We ran r2SCAN+rVV10+SOC on neutral Se_Pb (site 4 of 4) in ordered PbS₀.₆₂₅Se₀.₃₇₅ in P1̄, no. 2 (32-atom cell, from the pure elements) (remark: doubtful: it includes the strain energy of another functional's geometry) and found that its ΔEf is 2.15 eV.